DFT results

PET-MAD-S 1.6 (machine-learned potential) gives LaScPt<sub>2</sub>Ga<sub>2</sub> (space group P-3m1, trigonal) a lowest Γ-point phonon frequency excluding acoustic modes (imaginary reported as negative) of 56.71 1/cm.
SevenNet-0 (machine-learned potential) gives Nb<sub>2</sub>C (diniobium carbide) (space group P-3m1, trigonal) (biaxially strained by +1.6% in the (10-10) plane) a lowest Γ-point phonon frequency excluding acoustic modes (imaginary reported as negative) of 165.2 1/cm.
PBE0 predicts that BeZn<sub>4</sub>Se<sub>2</sub>Te<sub>3</sub> (space group Cm, monoclinic) has a lowest Γ-point phonon frequency excluding acoustic modes (imaginary reported as negative) of 49.33 1/cm.
PET-OMat-S (machine-learned potential) predicts that Pt<sub>5</sub>Ag (space group P4/mmm, tetragonal) has a lowest Γ-point phonon frequency excluding acoustic modes (imaginary reported as negative) of 42.87 1/cm.
LDA gives hexagonal WSi2 (space group P6222) (+1% uniaxial strain along [1-100]) a lowest Γ-point phonon frequency excluding acoustic modes (imaginary reported as negative) of 154.9 1/cm.
PBEsol gives CdAuNaSiS2Se2 (space group P1) a lowest Γ-point phonon frequency excluding acoustic modes (imaginary reported as negative) of 38.35 1/cm, an average high-frequency dielectric constant of 6.764 and an isotropically averaged refractive index n(λ → ∞) of 2.601.
r²SCAN gives NbCo<sub>4</sub>Al (space group F-43m, cubic) (uniaxial [001] strain of +1.5%, laterally clamped) a lowest Γ-point phonon frequency excluding acoustic modes (imaginary reported as negative) of 26.04 1/cm.
HISS+SOC gives MgPd<sub>2</sub>Cu (space group Fm-3m, cubic) a lowest Γ-point phonon frequency excluding acoustic modes (imaginary reported as negative) of 144.6 1/cm.